- AlMe2(OiPr) adsorbed on hydroxylated α-Al2O3(0001), with 15.3 bridging OH per nm², coverage 0.73 per nm², intact: HSE06-D3//r2SCAN+rVV10 (remark: not checked against measurements; counts from the monomer, though the vapour can be largely dimers) electronic adsorption energy ΔE$_{ads}$, exothermic negative -2.35 eV
- reaction Ru(chd)(CO)2* → Ru(CO)2* + chd* on Ru/Si-terminated CsCl-type RuSi(110), chd: 1,3-cyclohexadiene: RPBE//rev-vdW-DF2 E$_{TS}$ − E$_{IS}$, with the adsorbed reactant as initial state 1.44 eV
- clean GaN(10-10) slab, surface N atom (bonded to H and 3 Ga; level with the adsorbate-free surface's top heavy atom) beside reacted H2S (split into SH (on Ga) and H (on N)), adsorbed at an areal density of 1.01/nm²: r2SCAN ΔSCF on r2SCAN+rVV10 geometries (remark: its lab check passed, but had no case like this; other products may be lower) N 1s core-electron binding energy (CEBE) from the adsorbate-free substrate's vacuum level on a scale anchored to one measured line 402.73 eV, XPS chemical shift of N 1s from the substrate component 0.94 eV, initial-state N 1s chemical shift referenced to the substrate signal 0.23 eV, N 1s final-state shift vs. the substrate line 0.71 eV
- otherwise H-passivated Si(001)-2×1 surface, reaction SiHCl3(g) → SiCl3* + H* (dissociative adsorption) at neighbouring atoms of two dimers in one row (bare Si and bare Si), 2.36 nm² supercell: rev-vdW-DF2//r2SCAN+rVV10 (remark: r2SCAN+rVV10 missed its lab check on barriers) activation barrier relative to the adsorbed state -0.03 eV, relative energy of the transition state (zero = separated reactants) -0.43 eV, reverse barrier height E$_b$,rev 2.22 eV, max(E$_j$ − E$_i$) over all states i and later states j of the reaction path 0.00 eV
- clean Si(001)-(2×1) surface, ε$_{xx}$ = ε$_{yy}$ = +1.5%, reaction Te (adatom) + Si (top layer) → Te (top layer) + Si (adatom) (an adatom's exchange into the top layer), 2.44 nm² supercell: r2SCAN+rVV10 (remark: a bare dimer is flat rather than buckled in some state; on this stretched face a flat dimer may be lower) zero-point vibrational energy (ZPVE) correction to the reaction energy -0.03 eV
- amorphous phase of In-Ga-Zn-O with 2:1:1 cation stoichiometry, O atom (bonded to 4 In; 3.54 Å from the defect) at an O vacancy (charge 0; the missing O was bonded to 3 In and 1 Ga; nearest metals In at 1.5 Å, In at 1.9 Å, Ga at 2.4 Å, In at 2.8 Å and Zn at 3.2 Å): r²SCAN (remark: such values missed their lab check; a learned potential made the glass; includes a lasting rearrangement of the glass) nuclear quadrupole coupling constant C_Q of ¹⁷O 2.12 MHz, electric-field-gradient (EFG) asymmetry η 0.54
- an α-In2Se3-type monolayer of Ga2Se3, uniform polarization reversal at fixed lattice, starting with the fourfold metal below and sixfold above, s is the path length over all atoms: r2SCAN+rVV10 (remark: not checked against measurements) height of the middle anion above the metals' mean at s = 2.31 Å 0.06 Å, height of the middle anion above the metals' mean at s = 2.58 Å 0.00 Å
- gaseous ZrCl4(NH3), name: amminetetrachlorozirconium: ωB97X-D3(BJ) Hirshfeld atomic charge of Zr 0.56 e, Hirshfeld charge per Cl atom -0.20 e, Hirshfeld charge on the NH3 ligand 0.25 e
- Gd-doped wurtzite AlN with Gd on 33.3% of cation sites, (0001) growth plane, +1% biaxial strain, one quasi-random Al$_{32}$Gd$_{16}$N$_{48}$ simulation cell, free of domain walls: r²SCAN (remark: not checked against measurements) stiffness matrix element C11 238 GPa, stiffness matrix element C12 118 GPa, stiffness matrix element C13 112 GPa, stiffness matrix element C33 228 GPa, stiffness matrix element C44 74 GPa
- NH3 adsorbed on Si-terminated MnP-type RhSi(011) (axes b < a < c): detailed balance with unit sticking on RPBE//rev-vdW-DF2 (remark: the same calculation in rev-vdW-DF2 missed its lab check on binding energies) log10(k$_d$/s⁻¹) for desorption at 200 °C 8.7, log10(k$_d$/s⁻¹) for desorption at 300 °C 9.9, log10(k$_d$/s⁻¹) for desorption at 400 °C 10.6
- amorphous InGaZnO$_4$, O atom (neighbours Ga at 1.87 Å (which has 4 O), Zn at 1.93 Å (4 O), In at 2.08 Å (5 O); 2.76 Å from the defect) at an O vacancy (charge +2; the missing O was bonded to 2 In and 1 Zn; nearest metals Zn at 2.0 Å, In at 2.1 Å, In at 2.3 Å, Zn at 2.7 Å and Zn at 3.1 Å): r2SCAN ΔSCF (remark: not checked against measurements; a learned potential made the glass; without the cell's charged background, about 0.2 eV higher per unit of positive charge) O 1s core-level shift (CLS) from the mean O binding energy in the pristine film 0.37 eV
- the aqueous reaction H3PO4 + Si(OH)3(N(SiH3)2) → Si(OH)3(OP(O)(OH)2) + SiH3(NHSiH3), undissociated molecules at 1 mol/L in pure water, no explicit solvent: ωB97M-V/C-PCM//B3LYP-D4 (remark: checked against only a few measurements) free energy of reaction ΔG$_r$ (T = 25 °C) -36.5 kJ/mol
- a parallel bilayer of WSi2N4 with its upper layer shifted 5/12 of the cell's long diagonal from AbBcBbA AbBcBbA stacking, sites lettered from the bottom, anions in capitals, AbBcBbA BcCaCcB is at 1/3: r2SCAN+rVV10 (remark: not checked against measurements) energy relative to AbBcBbA BcCaCcB stacking 7.03 meV per unit cell, vertical separation between the closest atomic planes of neighboring layers 3.042 angstrom, electrostatic potential difference (vacuum above minus vacuum below) 87.5 mV
- bare Pt(111) surface, reaction HfCl4 → HfCl3* + Cl* at a full inhibitor layer of bis(dimethylamino)dimethylsilane (bound by SiMe2(NMe2)2 → SiC6H17N2* + ½ H2; 1.2 per nm²), in-plane cell area 1.67 nm², pressure of the gas 10 Pa: transition-state theory on rev-vdW-DF2//r2SCAN+rVV10 (remark: not checked against measurements; with estimated vibrations) activation energy of the reaction from the adsorbed state, from the local Arrhenius slope at 250 °C 0.45 eV, base-10 logarithm of the unimolecular rate constant from the adsorbed state in s⁻¹ at 250 °C 8.8, log10(k_−1/s⁻¹) for the reverse step at 250 °C 11.4, log10(forward TOF / s⁻¹) at 250 °C, without the back reaction 4.1
- wurtzite AlN (space group P6$_3$mc), Al vacancy defect next to an interstitial H atom, charge 0, Cs symmetry, local vibrational mode: the 2nd highest of 3, a bend or wag of H across its bond to N: r²SCAN (remark: the ground state's spin is unsure) harmonic vibrational frequency 964 cm^-1, harmonic wavenumber after ¹⁴N → ¹⁵N isotope substitution at an N site 1.03 Å from the defect H atom 961 cm^-1
- layered hexagonal (held flat) GaN with Sc on 25% of the cation sites, clamped to the wurtzite phase's (0001) plane at +2% biaxial strain, one quasi-random Ga36Sc12N48 cell: PBEsol (remark: the same calculation in HSE06 missed its lab check) theoretical band gap (counting any defect levels) 1.76 eV
- the gas-phase dissociative electron attachment e⁻ + MoMeCl3 → MoMeCl2⁻ + Cl: ωB97M-V//ωB97X-D3(BJ) (remark: not checked against measurements) 0 K thermochemical threshold energy 1.58 eV
- bixbyite In$_2$O$_3$ (space group Ia-3), Cr atom occupying an In lattice site, In site with 6 O ligands, mean bond length 2.19 Å, net spin moment 2 μB when the charge is +1 and 3 μB when it is 0, metastable geometry at charge 0: r²SCAN (remark: such barriers missed their lab check, and real ones can be far lower) classical electron trapping barrier from configuration-coordinate potential energy curves, defect charge +1 before capture 0.05 eV
- surface reaction AlCl$_2$* → AlCl* + Cl* on the Al-terminated γ-TiAl(110) surface: rev-vdW-DF2 (remark: this method puts whole depositions too far uphill) ΔE of reaction with adsorbates at infinite separation 0.24 eV
- initially unpassivated aluminum (100) surface with fluorine adsorbed to an areal density of 3.1 atoms/nm², 1.27 nm² supercell: r2SCAN+rVV10 (remark: a rebuilt layer, which a real surface needn't reach; from a provisional projection) average back-bond ICOHP to Al before surface modification (bonds that stay intact, surface Al that receives 1 added F) -1.99 eV, mean ICOHP of the intact Al–Al back bonds after modification, for surface Al bonded to 1 added F -2.10 eV
- gas-phase dissociative electron attachment e⁻ + In(CH2SiMe3)Cl2 → InCl2 + CH2SiMe3⁻: B2GP-PLYP-D3(BJ)//ωB97X-D3(BJ) (remark: not checked against measurements) 0 K thermochemical threshold energy 2.00 eV
- (100) surface of HfF$_4$, reaction Hf* + 4 F* + 2 Hhfac(g) → Hf vacancy + HfF2(hfac)2(g) + 2 HF(g) at a top Hf atom (originally bonded to 6 F), 1.52 nm² supercell: r2SCAN+rVV10 (remark: this method missed its lab check on which materials etch) overall energy of reaction per atom etched 3.12 eV
- interstitial H near the interface of SiO2 on Si(001) under 1.5% biaxial tension, 5.5 Å inside a-SiO$_2$ from interface 1, coordinated by 1 O (q = +1) or 1 Si (q = -1): r²SCAN (remark: one site in one model; the same calculation in HSE06 missed its lab check) effective electron correlation energy, U_eff, of the defect in charge state 0 -1.29 eV
- H-terminated Si(001)-(2×1) apart from the reaction site, with one subsurface P atom directly below the reaction site, reaction SiHCl3(g) → SiHCl2* + Cl* (dissociative adsorption) at the two atoms of one dimer (bare Si and bare Si), 2.36 nm² supercell: transition-state theory on r2SCAN+rVV10 (remark: this method missed its lab check on barriers) log10[k(800 °C)/s⁻¹], starting from the adsorbed state 10.2, log10[k(1000 °C)/s⁻¹], starting from the adsorbed state 10.4